{"compound": "Ca6NbO8", "space_group": "#225", "method": "r²SCAN", "bulk elastic modulus [GPa]": 110}
{"compound": "La6Zn5Ge", "space_group": "#65", "method": "r²SCAN", "ħω_p (intraband, unscreened) [eV]": 2.71, "unscreened plasma energy (minimum over polarisation directions) [eV]": 2.43, "lowest plasmon energy [eV]": 12.08, "LSPR quality factor −ε′/ε″ (λ = 633 nm)": 0.30, "solar absorptance α_s (opaque) [%]": 39, "fraction of daylight transmitted by a 10-nm-thick film [%]": 24}
{"compound": "Nb4C2SbAs", "space_group": "#187", "method": "r²SCAN", "principal EFG component V_zz at the As site [×10²¹ V/m²]": -4.02, "η_Q(As)": 0.00, "absolute value of the nuclear quadrupole coupling constant of arsenic [MHz]": 30.3, "highest zero-field quadrupole resonance frequency of the As nuclei [MHz]": 15.1}
{"compound": "RbLiCrO4", "space_group": "#159", "method": "r²SCAN", "⟨V_Bader⟩(Rb) [Å^3]": 26.0, "⟨V_Bader⟩(Li) [Å^3]": 3.1, "⟨V_Bader⟩(Cr) [Å^3]": 7.2, "⟨V_Bader⟩(O) [Å^3]": 18.3}
{"compound": "La2Au2Sn", "space_group": "#71", "method": "r²SCAN", "n(Sn 5s) per atom summed over filled states": 1.5, "Sn 5s-band center vs. E_F (occupied states) [eV]": -7.36, "n(Sn 5p) per atom summed over filled states": 3.0, "Sn 5p-band center vs. E_F (occupied states) [eV]": -2.34}
{"compound": "ScPdGe", "space_group": "#187", "method": "r²SCAN", "Sc 3d contribution to N(E_F) in states per eV per Sc atom": 0.70, "Pd 4d contribution to N(E_F) in states per eV per Pd atom": 0.15, "Ge 4s contribution to N(E_F) in states per eV per Ge atom": 0.018, "Ge 4p contribution to N(E_F) in states per eV per Ge atom": 0.30}
{"compound": "PtCr2Te6", "space_group": "#162", "method": "r2SCAN+rVV10", "Pt 5d contribution to N(E_F) in states per eV per Pt atom": 0.16, "Cr 3d contribution to N(E_F) in states per eV per Cr atom": 0.28, "Te 5s contribution to N(E_F) in states per eV per Te atom": 0.008, "Te 5p contribution to N(E_F) in states per eV per Te atom": 0.52}
{"compound": "Fr2AgAmCl6", "space_group": "Fm-3m", "method": "r2SCAN+rVV10", "energy offset ΔE to the next same-spin valence band [eV]": 0.02}